Simulation summary

iPr-amd adsorbed on Al-terminated NiAl(100), iPr-amd: N,N'-diisopropylacetamidinate by rev-vdW-DF2 (remark: this method missed its lab check) → formation energy taking CH4(g), NH3(g) and H2(g) as reference states 3.96 eV
a-InGaZnO4 surface at a coverage of 6.9 OH/nm², band of the O-H stretch of weakly hydrogen-bonded OH bonded to two Zn (one mode per cell) at the reacting site after the step O-H* + O-AlCl2* → (O)2AlCl* + HCl (earlier: AlCl3 monomer binds at O-H and loses Cl as HCl), cell area 1.2 nm² by r2SCAN+rVV10 (remark: such values missed their lab check in r2SCAN+rVV10; one small patch, and a learned potential made the glass; other bonds also changed, which the equation doesn't show; the product may have lower forms) → ω_harm 3639 cm⁻¹, harmonic freq. (deuterated, H → D) 2649 cm⁻¹
the reaction Ru(acac)3* → Ru(acac)2* + acac* on Ru(0001) precovered with 15.7 Zn per nm², 1.59 nm² cell, acac: acetylacetonate by optB88-vdW//rev-vdW-DF2 (remark: the same calculation in rev-vdW-DF2 missed its lab check on clean surfaces' barriers; DFT didn't follow the whole path) → activation barrier relative to the adsorbed reactant 0.59 eV, apparent activation energy relative to the gas-phase reactant -0.17 eV
fluorinated monoclinic HfO2(-111) surface (18.3 F/nm²), surface F atom (bonded to Hf, and to Mo of the adsorbate; level with the adsorbate-free surface's top heavy atom) beside intact adsorbed MoOCl4, adsorption density 0.76 nm⁻² by PBEsol ΔSCF on r2SCAN+rVV10 geometries (remark: its lab check passed, but had no case like this; the surface is metastable, as it has a lower form) → F 1s core-level binding energy (CLBE, from the surface's pre-adsorption vacuum level, aligned to one measured peak) 691.21 eV
amorphous In-Zn-O with In:Zn = 2:1, In atom (bonded to 5 O at 2.06 to 2.22 Å), non-defective cell, melt-quench realization 8 by LAK on r2SCAN geometries (remark: such values missed their lab check, which had only other elements; a learned potential made the glass) → ¹¹⁵In NMR quadrupolar coupling parameter C_Q 226 MHz
wurtzite GaN with Mg on 37.5% of the cation sites and Mo on 12.5% of the cation sites, stress-free, one quasi-random Ga24Mg18Mo6N48 cell by r2SCAN+rVV10 → effective coordination number of N 3.6, mean bond length around N 1.960 Å
HfC (Fm-3m), in tension along [100], other stresses relaxed by RPBE (remark: past the first instability in r2SCAN) → true tensile stress at 25% strain 29.2 GPa
gaseous Hf(MeCp)(NMe2)2, name: bis(dimethylamido)(methylcyclopentadienyl)hafnium by binary-encounter-Bethe (BEB) theory on G0W0 levels//ωB97X-D3(BJ) (remark: not checked against measurements) → total electron impact ionisation cross-section at 50 eV 37.5 Å², total electron impact ionisation cross-section at 70 eV 39.0 Å², total electron impact ionisation cross-section at 100 eV 37.5 Å², total electron impact ionisation cross-section at 200 eV 29.3 Å², total electron impact ionisation cross-section at 500 eV 17.0 Å², total electron impact ionisation cross-section at 1000 eV 10.2 Å²
cubic diamond (C), substitutional zinc impurity, charge 0, spin 1, about C2v symmetry, nucleus: Zn with 4 C at 1.78 to 1.84 Å, part of the defect, 1.84 Å from the atom with the most spin by DD-PBE0 on HSE06 geometries → CQ(⁶⁷Zn) -75.0 MHz, Voronoi atomic spin population ρ 0.249 electrons
freestanding (0001)-oriented film of wurtzite AlN (P63mc, 7 cation layers thick), 2 × 2, OH⁻ and H⁺ adsorbed on the positive and negative faces respectively, 3 of each per cell, 1 In for Al per 33 Å² cell in the outermost cation layer on the negative side by r2SCAN+rVV10 (remark: not checked against measurements; sensitive to the arrangement of H; the k-mesh can miss a band edge) → ionization energy at the positive polar face 5.37 eV, ionisation potential at the negatively polarised face 3.49 eV, electron affinity of the positive polar surface 2.87 eV, electron affinity (negative polarization face) 0.99 eV, calculated band gap (counting any surface states) 2.50 eV
clean Si(111)-2×2 adatom surface, reaction Si3H8(g) → Si3H7* + H* (dissociative adsorption; Si3H7 goes to the Si rest atom and H to the Si adatom) at an adatom and the nearest rest atom (bare Si and bare Si), 1.54 nm² surface cell by r2SCAN+rVV10 (remark: this method missed its lab check on barriers; a lower path may exist) → forward reaction barrier from the adsorbed state 0.64 eV, TS energy vs. separated reactants 0.17 eV, reverse reaction barrier 2.39 eV, overall energy barrier (largest rise from any state to a later one) 0.64 eV
wurtzite AlN (P63mc), Ca on Al's site next to Zr on Al's site, charge -1, spin 1/2, about Cs symmetry, nucleus: Al with 4 N at 1.84 to 1.90 Å, 3.21 Å from the atom with the most spin, mean of 2 alike by hybrid DFT (HSE06) (remark: the sign means little, as η is near 1) → ²⁷Al CQ 2.25 MHz, quadrupolar asymmetry parameter ηQ 0.99
amorphous Ga-Zn-O with Ga:Zn = 5:1, O atom (bonded to 3 Ga; 2.64 Å from the defect) (the higher in coupling of 2 such) at an O vacancy with one H 4.0 Å away (charge +1; as H on metal; the missing O was bonded to 3 Ga; the metals nearest to the vacant site are Ga at 1.7 Å, Ga at 2.1 Å, Ga at 2.4 Å, Ga at 3.0 Å and Ga at 3.4 Å) by DFT (r2SCAN) (remark: such values missed their lab check; a learned potential made the glass; includes a lasting rearrangement of the glass) → oxygen-17 quadrupolar coupling C_Q 5.11 MHz, ηQ 0.18
amorphous In-Ga-Zn oxide (In:Ga:Zn = 2:3:1), In atom (bonded to 5 O; 3.42 Å from the defect) at an O vacancy with one H 2.5 Å away (charge -1; as H on metal; the missing O was bonded to 2 Ga and 1 Zn; the metals nearest to the vacant site are Ga at 1.4 Å, Zn at 1.6 Å, Ga at 2.9 Å, Ga at 3.4 Å and Zn at 3.4 Å) by HSE06 on r2SCAN geometries (remark: such values missed their lab check, which had only other elements; a learned potential made the glass; metals trap two of the electrons, and in HSE06 such forms are almost never as stable as charge +1) → ¹¹⁵In NMR quadrupolar coupling parameter C_Q -413 MHz
formation of Ga(OH)2(OOH)(H2O) and Si(OH)4 from H2O2 and Si(OH)3(OGa(OH)2(H2O)) in an aqueous medium, purely implicit solvation in pure water, undissociated molecules at 1 M by r2SCAN-D4/SMD//B3LYP-D4 (remark: checked against only a few measurements) → reaction Gibbs energy ΔrG at 25 °C 20.6 kJ mol⁻¹
reaction AlI3* → AlI2* + I* on Al-terminated θ-CuAl2(001) precovered with 1.1 iPr-amd per nm², 1.83 nm² cell, iPr-amd: N,N'-diisopropylacetamidinate by harmonic transition-state theory on r2SCAN+rVV10//rev-vdW-DF2 (remark: the same calculation in rev-vdW-DF2 missed its lab check on clean surfaces' barriers; the surface itself rearranges; the layer rearranges into a higher form than its reference, and a lower one may exist; may be too fast, as any rise to the separated fragments isn't counted) → log10 of the forward rate coefficient in s⁻¹ at 200 °C 10.4, log10 of the forward rate coefficient in s⁻¹ at 300 °C 10.8, log10 of the forward rate coefficient in s⁻¹ at 400 °C 11.1, common logarithm of the reaction probability per surface collision from the gas phase at 300 °C, layer blocking not included 0.0
Nb2N (P-31m), Mn on Nb's site by DFT (r2SCAN) → Mn Bader charge 0.61 e, Mn magnetic moment 3.59 μB, defect relaxation volume -2.2 Å3, closest Mn-N contact 2.18 Å
orthorhombic TiSi (No. 62), vacancy-mediated migration of iron, on the Ti site, paired with a V_Ti, axes b < c < a by DFT (r2SCAN) (remark: this method missed its lab check) → activation energy of diffusion at a fixed vacancy concentration 2.88 eV
quartz (SiO2) (No. 154), silicon monovacancy, net magnetization 0 μB (q = 0), 1 μB (q = -1), metastable geometry for q = 0 by HISS + one-dimensional multiphonon theory with HSE06 coupling (remark: may be a broken-symmetry spin state; one charge is never the lowest (negative U); the carrier's state changes on the way, so the curve is extrapolated; the carrier changes its orbital on the way; one vibration describes it poorly; from an extrapolated curve; other routes probably dominate; such values missed their lab check badly, and real capture can be far faster) → σn(T = 300 K) for direct multiphonon capture of an electron at a defect of charge 0 3.8e-20 cm²
reaction Rh(MeCp)(chd)* + O* → Rh(chd)* + cyclo[C(CH3)(O)CHCHCHCH]* on Rh(211) precovered with 7.9 O per nm², 1.78 nm² cell, chd: 1,3-cyclohexadiene by optB88-vdW//rev-vdW-DF2 (remark: the same calculation in rev-vdW-DF2 missed its lab check on clean surfaces' barriers; the layer rearranges into a higher form than its reference, and a lower one may exist; an adsorbate's ring lies on the surface, and has nearly left its metal; the barrier may be too high, as the path starts above the reactants' lowest state; the barrier may be too low, as DFT didn't follow the whole path; DFT didn't follow the whole path) → activation barrier from reactants adsorbed at infinite separation 2.23 eV
a-SiC:H (42 at.% H, Si40C44H60), reaction Si-C + HCl → Si-Cl + H-C of one molecule with one Si-C bond, scission of one typical 1.95 Å bond, first shell of attacked Si: 1 H + 3 C, of departing C: 4 Si, Si–C–Si angles involving this bond 108°, 109° and 110° by r2SCAN+rVV10 (remark: the glass is a bond-switching model; the highest of 2 saddles; a higher saddle may lie on the way) → calculated HOMO–LUMO gap of the transition-state cell at Γ 2.58 eV
wurtzite GaN, substitutional germanium on the gallium site complexed with substitutional calcium on the gallium site, charge +1, spin 1/2, about C1 symmetry, nucleus: Ga with 4 N at 1.92 to 1.96 Å, 1.96 Å from the atom with the most spin, the higher in isotropic coupling's size of 2 such by DD-PBE0 on HSE06 geometries → ⁶⁹Ga nuclear quadrupole coupling eQV_zz/h 19.7 MHz, Voronoi atomic spin population ρ -0.007 electrons
β-Si3N4(0001) with 6.0 × 10¹⁴ OH/cm² and 6.0 × 10¹⁴ NH/cm², etch step (*N)2SiF2 + HF(g) + NH3(g) → (*N)SiF3 + *NH + NH3(g) (HF breaking the Si-N back bond, with NH3 as the proton's relay; once the site has reacted with 1 HF; the site also has a dative bond to *NH2), 1.50 nm² surface cell by transition-state theory on r2SCAN+rVV10 (remark: this method missed its lab check on barriers; a higher saddle may lie on the way; a lower path may exist; a proton is already shared or passed in the adsorbed state; the saddle covers only a later part of the step; the surface is metastable, as it has a lower form) → log10(k/s⁻¹) for barrier crossing from the adsorbed state at 25 °C -16.9
cleavage of the Si–Ge bond by aqueous HF2⁻ in the SiH2(GeH3)-GeH3 cluster model of SiGe, microsolvated by 6 extra waters, 1 mol/L etchant, associative route by ωB97M-V/SMD//B3LYP-D4 (remark: this method missed its lab check) → electronic energy change from the isolated reactants to the product complex -92.9 kJ mol⁻¹
amorphous In2O3, In atom (bonded to 6 O at 2.12 to 2.34 Å), defect-free, quenched sample 7 by r2SCAN with semicore states (remark: such values missed their lab check, which had only other elements; a learned potential made the glass) → ¹¹⁵In NMR quadrupolar coupling parameter C_Q 172 MHz
clean hexagonal La2O3(0001), etch step *OH + *OH → *O + H2O(g) (H2O forming from OH and a neighbouring OH; once the site has reacted with 2 HBr), 1.20 nm² surface cell by r2SCAN+rVV10 (remark: not checked against measurements; includes a rearrangement after desorption; the product is barely a minimum) → desorption energy E_des of the volatile product 0.49 eV
bare (010) face of beta-Ga2O3, surface O atom (bonded to 2 Ga, and to C of the adsorbate; 0.9 Å above the adsorbate-free surface's top heavy atom) beside intact adsorbed HCOOH, adsorption density 0.73 nm⁻² by r2SCAN ΔSCF on r2SCAN+rVV10 geometries (remark: its lab check passed, but had no case like this; the surface is metastable, as it has a lower form; at best metastable, as a reacted form is lower; a bond of the surface opens) → O 1s core-level binding energy (CLBE, from the surface's pre-adsorption vacuum level, aligned to one measured peak) 537.71 eV, O 1s chemical shift referenced to the substrate's own O 1s line 1.37 eV, initial-state contribution to the O 1s core-level shift relative to the substrate peak 1.10 eV, screening component of the substrate-referenced oxygen 1s binding-energy shift 0.27 eV
missing O atom near the interface of a HfO2 film on GaN(0001), 3.0 Å into the amorphous HfO2 from interface 1, the Ga face, (0001), of GaN against HfO2, total charge +1, reaction: H in the O vacancy → the vacancy + H on a nearby anion by HSE06 + transition-state theory with a kT/h prefactor (remark: one path at one site in one model; the products have a lower arrangement; not checked against measurements) → log10(k_rev/s⁻¹) with zero-point energy correction at 125 °C 9.4, log10(k_rev/s⁻¹) with zero-point energy correction at 400 °C 11.1
TiO2(s) (I41/amd), etch reaction TiO2(s) + 4 CF3COOH(g) → Ti(CF3COO)4(g) + 2 H2O(g) by RPBE//r2SCAN+rVV10 (remark: only r2SCAN+rVV10 has a lab check's verdict; the last uptake includes an O atom's return to its site) → overall reaction energy, normalised to the number of atoms removed 0.79 eV
zinc-blende GaP, substitutional tantalum on the gallium site, N↑ − N↓ equivalent to 2 μB at q = 0 and 1 μB at q = -1 by hybrid DFT (HSE06) (remark: the spin is unsure) → acceptor ionization energy (0/-1) 2.19 eV, charge-state transition level (0/-1) under the CBM 0.07 eV
orthorhombic Sb2Se3 (Pnma), N on Se's site, on the 4c site with 3 Sb neighbours at a mean 2.87 Å by r2SCAN+rVV10 → number of unpaired electrons in the +4 charge state 1, number of unpaired electrons in the +1 charge state 0.0, number of unpaired electrons in the -1 charge state 0.0, μ_N in the PAW sphere at defect charge state q = +4 0.38 μB
reaction ZrCl4* + AlCl2* → AlCl3* + ZrCl3* on Al-terminated D023-ZrAl3(110) by RPBE//rev-vdW-DF2 (remark: close to its periodic image, so may depend on the cell's size) → activation barrier from reactants adsorbed at infinite separation 0.68 eV